Computed values

Within DFT-LDA, TiNi₄P₂ (P4₂/mnm) (compare: elements) is found to have a DFT-LDA bandgap E_g of 0.00 eV.

Within DFT-LDA, RhCu₂Ga₇ (P4/mnc) (compare: mixture) is found to have a DFT-LDA bandgap E_g of 0.00 eV.